Calculated properties

[PET-MAD-S 1.6 (machine-learned potential)] monoclinic AlBNAs in Cm, (010) surface, film 6.6 angstroms in thickness: surface energy = 0.93 J/m²
[HSE06@PBE] monoclinic Al4GeO8 in C2/m, (001) surface, film 7.6 angstroms in thickness: electron affinity = 4.53 eV
[r2SCAN] monoclinic Ge2SeTe in Cm, (010) surface, film 8.1 angstroms in thickness: electron affinity = 4.10 eV
[WC] rhombohedral LuScSbBi in R3m, (11-20) surface, film 8.6 angstroms in thickness: surface energy = 1.13 J/m²
[optB88-vdW] monoclinic W4Mo in C2/m: computed band gap = 0.00 eV
[PBEsol] Ga2PSb, (11-20) film, about 8 Å thick, with As for the outermost Sb: ionization potential = 5.15 eV
[EAM (force field)] hcp Re, (11-20) surface, film 9.6 angstroms in thickness: surface energy = 2.94 J/m²
[HSE06+D3(BJ)] Sn2GeTe5Se, 2D sheet (remark: doubtful: this k-mesh is coarse for a metal): work function = 5.24 eV
[PBE0@PBE] cubic Cs2SnI6 in Fm-3m, (111) surface, film 20.9 angstroms in thickness: computed smallest direct gap = 1.827 eV
[PBE] tetragonal Ti5Te4 in I4/m, (001) surface, film 3.7 angstroms in thickness: electron affinity = 3.85 eV
[PBE+D3(BJ)] In3GaSe2S2 in P3m1, Cd substituting for In (site 1 of 3), under -3% of biaxial strain in the (0001) plane, 1 in 12 (remark: doubtful: the moment doesn't fit the electron count, so bands are partly filled on this k-mesh): net spin moment of the cell = 0.555 μB, largest spin moment on one atom = 0.025 μB
[HSE06@PBE] orthorhombic InGaAlAs3 in Imm2, (010) surface, film 10.4 angstroms in thickness: ionization potential = 5.32 eV
[PBEsol] monoclinic Hg2SSe in Cm, (010) surface, film 4.3 angstroms in thickness: surface energy = 0.14 J/m²
[PBEsol] MoWO6 in P4mm: energy of formation = -2.10 eV per atom
[r2SCAN] laurite (RuS2), substitutional Cl on the S site (Cl_S), 1/32 substitution: computed widest gap near the Fermi level = 0.520 eV, computed gap between filled and empty levels = 0.000 eV [experiment: undoped RuS2 (Pa-3): band gap = 1.3 eV]
[PBE] rhombohedral In2S3 in R-3m, 2D sheet, layer count 3: computed smallest direct gap = 1.158 eV [experiment: bulk In2S3 (β, I41/amd): smallest direct gap = 2.03 eV (300 K, optical)]
[PBEsol+D3] tetragonal AlInN2 in P4/mmm (remark: doubtful: it includes the strain energy of another functional's geometry): energy of mixing from AlN and InN in the Fm-3m structure = 268.2 meV/atom
[PBEsol] cubic LaY3Al4O12 in Im-3m: density = 5.765 g/cm³, mean distance to the nearest neighbour = 2.003 Å, lattice constant a = 7.407 Å, mean distance from La to its 12 nearest neighbours = 2.645 Å, mean distance from Y to its 12 nearest neighbours = 2.610 Å
[PET-OMat-S (machine-learned potential)] orthorhombic Ni2GaAs in Pmn2_1: bulk modulus = 129 GPa
[vdW-DF-C09] monoclinic FeTi2S4 in C2/m, (001) surface, film 5.1 angstroms in thickness: work function = 5.10 eV
[PBEsol] ScSbSeTe2, 2D sheet: lattice constant a = 4.067 Å, mean distance to the nearest neighbour = 2.872 Å, height between the outermost atoms = 6.836 Å, mean distance from Se to its 6 nearest neighbours = 2.935 Å
[r²SCAN+D3(BJ)-ATM+SOC] tetragonal B2Te5 in I4/m (remark: doubtful: it includes the strain energy of another functional's geometry): energy of formation = 0.19 eV per atom
[r2SCAN] MoO3-II in P2_1/m, substitutional N on the O site (N_O) (site 2 of 3), 1/24 substitution (remark: doubtful: it includes the strain energy of another functional's geometry): substitution energy = 4.54 eV
[PBE+D3] orthorhombic Au2S3 in Fdd2, (010) surface, film 3.6 angstroms in thickness (remark: doubtful: it includes the strain energy of another functional's geometry): surface energy = 0.81 J/m²